First-principles data

Within r²SCAN with HSE06 band edges, a Be contact to AlGaSb2(110) (remark: this method failed a lab check: a barrier's change between two contacts on one III–V crystal; this method failed a lab check: a barrier's change between two nitrides or other such compounds on Si or Ge) is found to have an electron barrier of 0.248 eV and a hole barrier of 0.600 eV.